First-principles data

crystal, symmetry, method, theoretical bandgap [eV]
TiPdZnAl, "F-43m, no. 216", HSE06, 0.00